compound & system & theory & remark & result \\
\hline
van der Waals stack of 5 WSe$_2$ sheets in the order AbA, CaC, AcA, CaC, AbA & sites lettered from the bottom, anions in capitals & rev-vdW-DF2 & not checked against measurements; sensitive to the choice of valence shells & interlayer binding energy (per interface) 22.78 meV/Å² \\
a bilayer of GaSe-type GaInS2 (S-In-Ga-S from the bottom) on GaSe sliding from AbbA BccB to AbbA CaaC stacking & sites lettered from the bottom, anions in capitals, strained to a common lattice & optB86b-vdW & not checked against measurements; sensitive to the choice of valence shells & interlayer binding energy (in AbbA CaaC stacking) 19.12 meV/Å²; sliding barrier (out of AbbA CaaC stacking) 15.78 meV per unit cell; sliding barrier per area (out of AbbA CaaC stacking) 1.297 meV/Å²; sliding barrier (out of AbbA BccB stacking) 14.04 meV per unit cell; peak interlayer shear stress (out of AbbA CaaC stacking) 295 MPa \\
a bilayer of GaSe-type Ga2SSe (Se-Ga-Ga-S from the bottom) on GaSe-type Ga2SSe (S-Ga-Ga-Se from the bottom) sliding from AbbA BccB to AbbA CaaC stacking & sites lettered from the bottom, anions in capitals & rev-vdW-DF2 & not checked against measurements; sensitive to the choice of valence shells & interlayer binding energy 15.94 meV/Å²; sliding barrier 12.80 meV per unit cell; sliding barrier per area 1.084 meV/Å²; peak interlayer shear stress 256 MPa \\
parallel bilayer of GaSe-type AlSe on ZrS2 sliding from AbC AbbA to AbC BccB stacking & sites lettered from the bottom, anions in capitals, strained to a common lattice & optB86b-vdW & not checked against measurements; sensitive to the choice of valence shells & interlayer binding energy (in AbC AbbA stacking) 20.88 meV/Å²; sliding barrier (out of AbC AbbA stacking) 22.13 meV per unit cell; sliding barrier per area (out of AbC AbbA stacking) 1.865 meV/Å²; sliding barrier (out of AbC BccB stacking) 6.23 meV per unit cell; peak interlayer shear stress (out of AbC AbbA stacking) 380 MPa \\